Simulation summary

| compound | space group | theory | energy separation between the two highest valence bands [eV] |
|---|---|---|---|
| HoBe3As3 | R-3 | r2SCAN meta-GGA | 0.00 |
| SrWN3 | C2/m | r2SCAN meta-GGA | 0.48 |
| C5H7N3O2S | P21/c | r2SCAN+rVV10 | 0.00 |
| YInO3 | P63/mmc | r2SCAN meta-GGA | 0.00 |
| LaAg2Cl5 | C2/c | r2SCAN+rVV10 | 0.08 |
| NbBr4 | C2/m | r2SCAN+rVV10 | 0.33 |
| Rb2PbCd2Te4 | C2/m | r2SCAN+rVV10 | 0.56 |
| CsNa2SbBr6 | R3 | r2SCAN+rVV10 | 0.57 |
| TlSrSbI6 | P312 | r2SCAN+rVV10 | 0.62 |
| Cs2RbBi2Br9 | P321 | r2SCAN+rVV10 | 0.45 |
| ZrSe2Cl12 | Fdd2 | r2SCAN+rVV10 | 0.00 |
| C6H4BO2Br | C2/c | r2SCAN+rVV10 | 0.63 |
| Zn3(BO3)2 | P-1 | r2SCAN meta-GGA | 0.05 |
| C12H10N2S2Sn | P-1 | r2SCAN+rVV10 | 0.08 |
| NaTlZrF6 | P-31c | r2SCAN meta-GGA | 0.32 |
| Ag3P11 | Cm | r2SCAN meta-GGA | 0.50 |
| K2HgSe | Fm-3m | r2SCAN+rVV10 | 0.49 |
| Ca2BeGe2O7 | P-421m | r2SCAN meta-GGA | 0.00 |
| Tl4SrU3O12 | Im-3m | r2SCAN meta-GGA | 0.00 |
| CeMgI6 | P-31m | r2SCAN+rVV10 | 0.43 |
| CsCa(CO3)F | P-62m | r2SCAN meta-GGA | 0.68 |
| GeIBr | P3m1 | r2SCAN+rVV10 | 0.78 |
| SrLaAgTe2S | Cmcm | r2SCAN+rVV10 | 0.02 |
| C12H13NO | P21 | r2SCAN+rVV10 | 0.00 |